* S4 Sn1 Zr1 (space group #164): rVV10 lowest optical phonon at the zone centre (negative if imaginary) 28.03 cm⁻¹